Simulation summary

With r2SCAN on HSE06 geometries, we obtain for interstitial Ti in wurtzite gallium nitride [P6_3mc] (charge +2, spin 1, about C3v symmetry, nucleus: Ga with 4 N at 1.93 to 2.00 Å, 3.94 Å from the atom with the most spin, mean of 3 alike) (remark: the isotropic part lacks core polarization; in a test radical the isotropic part was over 25% off the all-electron value) an isotropic hyperfine parameter a(⁶⁹Ga) of -2.44 MHz and a ⁶⁹Ga anisotropic hyperfine parameter b (A∥ = a + 2b) of -0.24 MHz. With DD-PBE0 on HSE06 geometries, we obtain for Cr replacing Ga in β-gallium oxide (charge 0, spin 3/2, on the Ga site with 6 O at a mean 2.00 Å, about Cs symmetry, nucleus: Ga with 6 O at 1.94 to 2.08 Å, 3.08 Å from the atom with the most spin, mean of 2 alike) (remark: the isotropic part lacks core polarization) an isotropic hyperfine parameter a(⁶⁹Ga) of 15.3 MHz and a ⁶⁹Ga anisotropic hyperfine parameter b (A∥ = a + 2b) of 0.86 MHz.